Calculated properties

Crystal	Symmetry	Case	Theory	Remark	Local magnetic moment on the Mn atom in charge state +1, within its PAW sphere [μ_B]	Local magnetic moment on the Mn atom in charge state 0, within its PAW sphere [μ_B]
wurtzite gallium mononitride	P6_3mc	manganese interstitial (Mn_i)	r2SCAN	a lower state may be missing	3.42	2.71